First-principles data

DFT (r2SCAN) gives Al7BN8 [Cm] a one-dimensional rms displacement of Al atoms at 298 K of 0.055 Å, a one-dimensional rms displacement of B atoms at 298 K of 0.065 Å and a one-dimensional rms displacement of N atoms at 298 K of 0.058 Å.

DFT (r2SCAN) predicts that InSrF5 [C2/c] has a one-dimensional rms displacement of Sr atoms at 0 K of 0.041 Å, a one-dimensional rms displacement of In atoms at 0 K of 0.033 Å and a one-dimensional rms displacement of F atoms at 0 K of 0.061 Å.